Q: What does DFT (PBE) give for a freestanding sheet of AsClMgZn (-0.5% in-plane biaxial strain)?
A: The avg. NN distance r$_{NN}$ is 2.499 Å, the height difference Δz between the highest and lowest atoms is 3.619 Å, the shortest Mg nearest-neighbour distance is 2.626 Å and the longest Mg bond length in the first coordination shell is 3.292 Å.

Task: estimate the DFT (PBEsol) result for WMoN (space group R3m) (at 4.5 GPa).
Answer: a 2.863 Å, cell length c 14.85 Å, density ρ 13.88 g cm⁻³, avg. NN distance r$_{NN}$ 2.133 Å, shortest Mo nearest-neighbour distance 2.132 Å and longest Mo bond length in the first coordination shell 2.132 Å

Q: What does CHGNet 0.3.0 (machine-learned potential) give for trigonal ordered Ge$_{0.25}$Si$_{0.75}$ (space group P3m1, #156) (-3% biaxial strain parallel to (0001))?
A: The min. optical phonon freq. at Γ (imag. as negative) is 71.70 1/cm.

Task: estimate the DFT (r2SCAN) result for AgIn (space group P4/mmm) (started as P4/mmm).
Answer: atomic volume 20.4 Å^3/atom

Q: What does HSE06@PBE give for Na2SO (space group P-6m2) (at 5 GPa)?
A: The calculated direct gap E$_{g}$,dir is 2.319 eV.

Task: estimate the GLLB-SC result for SiGe3O8 (space group C2) (-2.4% biaxial strain in the (010) plane).
Answer: directionally averaged hole effective mass (harmonic mean) 3.476 m0

Task: estimate the DFT (r2SCAN) result for matlockite-type ClFSr (space group P4/nmm, #129) (-1.2% biaxial strain parallel to (001)).
Answer: directionally averaged hole effective mass (harmonic mean) 1.540 m0

Q: What does RPBE give for hexagonal FeNaSn (space group P6$_{3}$/mmc, #194) (remark: not the ground state)?
A: The density of states within about 0.2 eV of the Fermi energy is 1.200 states/eV per atom, the spin polarisation in the vicinity of the Fermi level is -71.15 % and the maximum spin magnetic moment on a single atom is 2.720 μ_B.

Q: What does GLLB-SC give for TiSi2C3 (space group P3m1) (-4.5% biaxial strain in the (0001) plane)?
A: The effective mass of electrons is 0.77 m0.

Task: estimate the DFT-LDA result for TaMoS4 (space group P-6m2) (at 6 GPa).
Answer: calculated energy band gap 0.00 eV

Task: estimate the DFT (PBE) result for rhombohedral Al$_{2}$CoNi (space group R3m, #160) (remark: doubtful).
Answer: density of states within about 0.2 eV of the Fermi energy 1.054 states/eV per atom

Task: estimate the DFT (r2SCAN) result for cubic Fe$_{4}$N (tetrairon nitride) (space group Pm$\bar{3}$m, #221) (remark: doubtful).
Answer: elastic stiffness c11 299.5 GPa, elastic stiffness c12 155.6 GPa and elastic stiffness c44 -0.01 GPa